- a 5-atom Rh cluster on bare TiN(111), ending in Ti, lowest form found, unreacted with the surface: RPBE (remark: the same calculation in r2SCAN+rVV10 missed its lab check; a larger cell may hold a lower, longer shape; the program warned about an electronic state; the slab's magnetism may be an artefact) binding energy per atom against isolated adatoms (positive if bound) 0.09 eV, energy to detach one atom as an isolated adatom 0.10 eV
- a 6-atom W cluster on Cu(111), lowest form found, unreacted with the surface: r²SCAN+rVV10 (remark: this method missed its lab check; a larger cell may hold a lower, longer shape; rests on an intact structure that is metastable against reacting with the surface) binding energy per atom against isolated adatoms (positive if bound) 2.74 eV, energy to detach one atom as an isolated adatom 3.64 eV, energy per atom relative to the bulk metal 2.47 eV, binding energy per atom against free atoms (positive if bound) 5.88 eV, energy to split into adsorbed clusters of 4 and 2 atoms 3.70 eV, energy to split into adsorbed clusters of 3 and 3 atoms 3.00 eV
- supported Mo_2 cluster on θ-TaN(0001) terminated by a complete NH layer at the next N positions, most stable configuration found, no reaction with the surface: RPBE (remark: the same calculation in r2SCAN+rVV10 missed its lab check; rests on an intact structure that is metastable against reacting with the surface; an idealized termination) binding energy per atom against isolated adatoms (positive if bound) 0.51 eV, energy to detach one atom as an isolated adatom 1.02 eV, energy per atom relative to the bulk metal 3.01 eV, binding energy per atom against free atoms (positive if bound) 2.64 eV
- a 4-atom Au cluster on α-cristobalite SiO2(101) with 4.9 F per nm², lowest form found, unreacted with the surface: HSE06+D3(BJ)//r²SCAN+rVV10 (remark: the same calculation in r2SCAN+rVV10 missed its lab check) binding energy per atom against isolated adatoms (positive if bound) 1.40 eV, binding energy per atom against free atoms (positive if bound) 1.65 eV, energy to split into adsorbed clusters of 2 and 2 atoms 1.19 eV
- GaN(10-10)-supported Ti_3 cluster (bare support), most stable configuration found, no reaction with the surface: r²SCAN+rVV10 (remark: this method missed its lab check; rests on an intact structure that is metastable against reacting with the surface) binding energy per atom against isolated adatoms (positive if bound) 0.10 eV, energy to detach one atom as an isolated adatom -0.03 eV, energy per atom relative to the bulk metal 0.39 eV, binding energy per atom against free atoms (positive if bound) 4.49 eV
- monolayer MoS2 with an adsorbed Pd_5 cluster, most stable configuration found, no reaction with the surface: r²SCAN+rVV10 (remark: this method missed its lab check) binding energy per atom against isolated adatoms (positive if bound) 0.26 eV, energy to detach one atom as an isolated adatom 0.42 eV, binding energy per atom against free atoms (positive if bound) 2.91 eV, energy to split into adsorbed clusters of 3 and 2 atoms 0.66 eV
- a 4-atom Ta cluster on hydroxylated α-Al2O3(0001), with 15.3 bridging OH per nm², lowest form found, unreacted with the surface: rev-vdW-DF2 (remark: the same calculation in r2SCAN+rVV10 missed its lab check; rests on an intact structure that is metastable against reacting with the surface) binding energy per atom against isolated adatoms (positive if bound) 3.44 eV, energy to detach one atom as an isolated adatom 5.49 eV, energy per atom relative to the bulk metal 3.35 eV, binding energy per atom against free atoms (positive if bound) 4.90 eV, energy to split into adsorbed clusters of 2 and 2 atoms 6.15 eV
- 4-atom Co cluster on single-layer hexagonal BN, most stable configuration found, no reaction with the surface: GGA-PBEsol (remark: the same calculation in r2SCAN+rVV10 missed its lab check; a cluster changed between flat and heaped in this method) binding energy per atom against isolated adatoms (positive if bound) 2.10 eV, energy to detach one atom as an isolated adatom 3.51 eV, energy per atom relative to the bulk metal 2.82 eV, binding energy per atom against free atoms (positive if bound) 3.00 eV, energy to split into adsorbed clusters of 2 and 2 atoms 3.33 eV
- Mn4/Ru(0001), most stable configuration found, no reaction with the surface: RPBE (remark: the same calculation in r2SCAN+rVV10 missed its lab check) binding energy per atom against isolated adatoms (positive if bound) 0.11 eV, energy to detach one atom as an isolated adatom 0.14 eV, binding energy per atom against free atoms (positive if bound) 3.17 eV, energy to split into adsorbed clusters of 2 and 2 atoms 0.33 eV
- m-HfO2(-111)-supported Mo_6 cluster (bare support), most stable configuration found, no reaction with the surface: GGA-PBEsol (remark: the same calculation in r2SCAN+rVV10 missed its lab check; rests on an intact structure that is metastable against reacting with the surface) binding energy per atom against isolated adatoms (positive if bound) 3.43 eV, energy to detach one atom as an isolated adatom 4.42 eV
- Ru3/Pt(111), most stable configuration found, no reaction with the surface: GGA-PBEsol (remark: the same calculation in r2SCAN+rVV10 missed its lab check; its magnetic state differs between methods) binding energy per atom against isolated adatoms (positive if bound) 0.68 eV, energy to detach one atom as an isolated adatom 1.11 eV, energy per atom relative to the bulk metal 1.81 eV, binding energy per atom against free atoms (positive if bound) 5.95 eV
- Al2/Al(111), most stable configuration found, no reaction with the surface: RPBE (remark: the same calculation in r2SCAN+rVV10 missed its lab check) binding energy per atom against isolated adatoms (positive if bound) 0.17 eV, energy to detach one atom as an isolated adatom 0.35 eV, energy per atom relative to the bulk metal 0.53 eV, binding energy per atom against free atoms (positive if bound) 2.63 eV